DFT results

GGA-PBEsol gives a 2D slab of Hf$_{2}$Se$_{3}$Te (biaxially strained in plane by +1.6%) (remark: doubtful) an electron work function of 4.99 eV.
GGA-PBEsol predicts that a 2D slab of Hf$_{3}$SSe$_{7}$V has an electron work function of 5.52 eV.